[scalar-relativistic r2SCAN] an isolated pair of neutral H and Zr atoms, lowest electronic state found: energy of the next electron configuration found above the lowest at 0.25 Å separation = 0.50 eV, energy of the next electron configuration found above the lowest at 0.3 Å separation = 0.57 eV, energy of the next electron configuration found above the lowest at 0.35 Å separation = 0.64 eV, energy of the next electron configuration found above the lowest at 0.4 Å separation = 0.15 eV, energy of the next electron configuration found above the lowest at 0.45 Å separation = 0.28 eV, energy of the next electron configuration found above the lowest at 0.5 Å separation = 0.34 eV
[scalar-relativistic r2SCAN] an isolated pair of neutral Si and W atoms, lowest electronic state found, spin-unrestricted: ⟨S²⟩ value at R = 0.6 Å = 0.00, ⟨S²⟩ value at R = 0.7 Å = 0.00, ⟨S²⟩ value at R = 0.8 Å = 0.00, ⟨S²⟩ value at R = 0.9 Å = 0.00, ⟨S²⟩ value at R = 1 Å = 2.01, ⟨S²⟩ value at R = 1.1 Å = 2.01
[r2SCAN] amorphous InGaZnO4 of low density (5.24 g/cm³), In atom (bonded to 6 O; to 5 O without the defect; 3.69 Å from the defect) at interstitial H (charge -1; as a hydroxyl; nearest metals Ga at 2.5 Å, In at 2.6 Å, In at 2.8 Å, In at 2.8 Å and In at 3.1 Å) (remark: such values missed their lab check, which had only other elements; a learned potential made the glass; metals trap two of the electrons, and in HSE06 such forms are almost never as stable as charge +1): ¹¹⁵In NQCC (C_Q) = -198 MHz, quadrupolar asymmetry parameter ηQ = 0.47
[ωB97M(2)//PBE0-D3(BJ)] gas-phase reaction SiEt(OMe)3 → SiH(OMe)3 + C2H4 (remark: not checked against measurements): HTS − H_reactants at 298 K, single step = 350.8 kJ mol⁻¹
[transition-state theory on rev-vdW-DF2//r2SCAN+rVV10] a-Si3N4 with 4.3 NH2/nm² and 4.3 NH/nm², reaction N-H* + Hf(MeCp)2Me(OMe) → N-Hf(MeCp)2Me* + MeOH (Hf(MeCp)2Me(OMe) = methoxo(methyl)bis(methylcyclopentadienyl)hafnium) at a full inhibitor layer of acetylacetone (enol) (bound by Hacac + NH2* → C5H7O2* + NH3; 3.4 per nm²), less one molecule per cell,, 1.16 nm² cell, gas at 10 Pa (remark: not checked against measurements; a higher saddle may lie on the way; a spectator ligand has slipped on or left its metal; its edge-sharing tetrahedra may be unusually reactive; one patch of a glass that a learned potential made; the slab has a lower form; with estimated vibrations): log10 of net reaction events per site per second at 150 °C, disregarding competing reactions = -37.2, log10 of net reaction events per site per second at 250 °C, disregarding competing reactions = -31.1, log10 of net reaction events per site per second at 350 °C, disregarding competing reactions = -26.9
[PBE0-D3(BJ)//ωB97X-D3(BJ)] gaseous TaCl2(OEt), name: dichloro(ethoxo)tantalum: ΔE_elec(triplet − singlet) = 0.03 eV
[ωB97M-V/SMD//B3LYP-D4 with 12 explicit outer waters] reaction of [Hg(H2O)6]²⁺ with C2H3O2⁻ in water to give [Hg(C2H3O2)(H2O)3]⁺ and 3 H2O, ligand, in any protonation state: acetate (remark: this method missed its lab check; the method's mean absolute error on like measurements is 1.8 log units; a structure keeps a stray imaginary mode): log10 of the stability constant at 25 °C = 2.3, standard Gibbs free energy change for the reaction at 25 °C = -12.9 kJ mol⁻¹
[ωB97M-V//ωB97X-D3(BJ)] gas-phase dissociative ionization e⁻ + SnMeCl2 → SnCl2 + CH3⁺ + 2 e⁻ (remark: not checked against measurements): thermochemical onset at 0 K = 10.71 eV